| compound | space group | method | result | measured |
|---|---|---|---|---|
| MgMnSbO6 | P-31c | r2SCAN+U | main component Vzz of the EFG tensor at Mg 0.21 ×10²¹ V/m²; (Vxx − Vyy)/Vzz at the Mg site 0.00; absolute value of eQV_zz/h at the magnesium nucleus 1.02 MHz; highest ν_NQR(Mg) 0.307 MHz; main component Vzz of the EFG tensor at Mn 1.20 ×10²¹ V/m²; (Vxx − Vyy)/Vzz at the Mn site 0.00 | - |
| PtS2 | Pnma | r²SCAN | heat of formation -0.36 eV/atom | PtS2 (P-3m1): formation enthalpy = -108.8 kJ/mol |
| PbZn4SiTeO10 | Pnma | r2SCAN shifted to the HSE06 gap | refractive index na at 589 nm 1.97; real part of the refractive index for E ∥ b at 589 nm 1.96; c-axis refractive index at 589 nm 1.96 | - |
| Sc3AlO | P6_3/mmc | r²SCAN | scandium 3d occupation number per atom 1.8; Sc 3d-band center vs. EF (occupied states) -2.00 eV; aluminum 3p occupation number per atom 2.8; Al 3p-band center vs. EF (occupied states) -2.04 eV; oxygen 2p occupation number per atom 4.9; O 2p-band center vs. EF (occupied states) -6.62 eV | - |